TiTa$_{4}$N$_{3}$ (R$\bar{3}$m, No. 166) | r²SCAN | net moment: 0.00 μB/atom
CdBe$_{3}$Se$_{4}$(110) surface (Pna2$_{1}$, No. 33) | r2SCAN+rVV10 | surface energy: 0.57 J/m2
Na23LiGe2Si9O32(O2)2 (P1) | HSE | net moment: 0.00 μB/atom
Na3SrTaO5 (P-1), Ca on Na's site | the study of a defect in HSE06 (with r2SCAN's lattice and size correction) | dopant donor level below the conduction-band bottom, by HSE06: 0.66 eV | defect's acceptor level by HSE06, above the valence-band top: 5.15 eV | defect's deepest level by HSE06, from the nearer band edge: 0.66 eV
Pt$_{3}$Au (R$\bar{3}$m, No. 166) | r²SCAN | net moment: 0.00 μB/atom
Ca$_{3}$La$_{2}$Te$_{2}$O$_{12}$(100) surface (P2$_{1}$/c, No. 14) | r²SCAN | ionization energy: 5.31 eV
chalcopyrite GaAlP$_{2}$ | r2SCAN+rVV10 | volume: 20.3 Å³/atom
TaNbC$_{2}$ (R$\bar{3}$m, No. 166) | RPA on RPBE's orbitals, for r2SCAN's lowest face | surface energy by the RPA: 1.98 J/m²
TiGeF6 (P1) | r²SCAN | density: 3.15 g/cm³ | energy above competing phases: -8 meV/atom | cohesive energy: 4.82 eV/atom
HfPt$_{5}$Zn(001) surface (P4/mmm, No. 123) | r²SCAN | surface energy: 1.52 J/m2
HfGe(010) surface (Cmcm, No. 63) | r²SCAN | adsorption energy of whole NH3 in r2SCAN: -1.03 eV
NaLi$_{6}$Be$_{4}$Mo$_{9}$Si$_{14}$N$_{36}$ (Amm2, No. 38) | r2SCAN+rVV10 | density: 4.57 g/cm³ | energy above competing phases: -7 meV/atom | cohesive energy: 5.76 eV/atom | states at Fermi level: 0.05 per eV per atom
LaNi4B (P6/mmm), (0001) surface, no spin | r²SCAN | surface energy: 1.67 J/m2
Zn$_{2}$InAsTe$_{2}$ (P3m1, No. 156) | r2SCAN+rVV10 | energy of formation: -0.47 eV/atom
Cu$_{6}$PtO$_{8}$ (C2/m, No. 12) | r²SCAN | largest atomic moment: 0.55 μB | magnetisation: 0.01 T | size of the spin polarisation at Fermi level: 54 %
LiMgAs (F$\bar{4}$3m, No. 216) | HSE | calculated least direct gap: 2.55 eV
Fe$_{24}$PoS$_{47}$ (Pm, No. 6) | r²SCAN | energy of formation: -0.48 eV/atom
Nb$_{2}$BSe$_{2}$ (P$\bar{3}$m1, No. 164) | a learned potential, on a structure that the potential relaxed and DFT didn't | volume by a learned potential, on a structure that it relaxed and DFT didn't: 17.53 Å³ per atom | formation energy by a learned potential, on a structure that it relaxed and DFT didn't: -0.890 eV per atom | energy above rivals by a learned potential, on a structure that it relaxed and DFT didn't: 74 meV per atom
Hf$_{6}$W$_{3}$Mo$_{2}$Re$_{6}$Zn (C2, No. 5) | r²SCAN | mean energy of a set of vacancies: 3.46 eV
NaCa7W8O31F (P1) | r2SCANh | density: 6.12 g/cm³
M-DyTaO$_{4}$ | HSE (remark: 4f levels left out) | calculated least direct gap: 5.87 eV
SrO$_{2}$ (I4/mmm, No. 139), compare: structure | RPBE against the same structure relaxed again | energy in RPBE above the lower structure in its try's report: 45 meV per atom
W$_{7}$Mo$_{4}$Tc$_{2}$Pb (P4/nmm, No. 129) | r2SCAN+rVV10 | volume: 16.4 Å³/atom
Y$_{4}$Ag$_{2}$Sb(100) surface (I$\bar{4}$2d, No. 122) | r2SCAN+rVV10 | surface energy: 1.16 J/m2
CaLaAl$_{2}$O$_{5}$F (Pmma, No. 51) | HSE | calculated least direct gap: 5.69 eV | calculated band gap with spin-orbit coupling: 5.67 eV
CdAs$_{2}$O$_{6}$ (P$\bar{3}$1m, No. 162) | r2SCAN+rVV10 | energy of formation: -1.47 eV/atom
CsKAgPO4 (Pnma) | r²SCAN | volume: 18.0 Å³/atom
ZrWTeO$_{8}$ (P2, No. 3) | r²SCAN | shear modulus: 55 GPa | Young's modulus: 139 GPa
K5Mo4SbO16 (P-1), start: r²SCAN | GW (G0W0 from r2SCAN) | calculated band gap: 5.65 eV
RbBa$_{2}$YTe$_{4}$ (Cmmm, No. 65), neutral Te vacancy defect | r2SCAN+rVV10 | change of the net moment by a vacancy: 1 μB
BaIn$_{2}$O$_{4}$ (P2$_{1}$/c, No. 14) | HSE | net moment: 0.00 μB/atom
PdGeSe (P2$_{1}$3, No. 198) | r²SCAN | volume: 18.7 Å³/atom